Simulation summary

PBEsol run on Pd5Pt [Cmmm, #65] finished: volume = 15 A^3/atom
r2SCAN+SOC run on Sc3InBN5 [Imm2, #44] finished: volume = 11 A^3/atom
HSE06 run on ordered Ba2Zn0.5Cd0.5 [Cmmm, #65] finished: volume = 47 A^3/atom
optB88-vdW run on vacancy-ordered double perovskite Cs2SnBr6 finished: volume = 36 A^3/atom
LDA run on Ga3NAs2 [P3m1, #156], external pressure of 6 GPa finished: volume = 17 A^3/atom
PET-OMAD-S (machine-learned potential) run on Ga2SbBi [I-42d, #122] finished: volume = 30 A^3/atom
PET-MAD-S 1.6 (machine-learned potential) run on ordered In0.25Al0.75As0.5Sb0.5 [Cm, #8] finished: volume = 27 A^3/atom
r2SCAN run on FrMnBr3 [P63/mmc, #194] (remark: not the ground state) finished: volume = 34 A^3/atom